Simulation summary

α-cristobalite SiO2(101) with 4.9 single silanols per nm², reaction O-Si(OEt)3* + O3 → O-Si(OEt)2(OCHMe-OOOH)* (oxidant's insertion; following O-H* + Si(OEt)4 → O-Si(OEt)3* + EtOH; the grafted Si is bonded to one O of the surface), 1.63 nm² cell
functional: transition-state theory on rev-vdW-DF2//r2SCAN+rVV10
remark: not checked against measurements; one determinant describes ozone poorly
log10(k/s⁻¹) from the adsorbed state at 300 °C: 8.2
log10(k/s⁻¹) from the adsorbed state at 400 °C: 8.7